Computed values

Q: What does DFT (PBEsol) give for PbMgS2 (space group R3m, rhombohedral) (at 3 GPa)?
A: The mean electron mass is 0.51 m_e.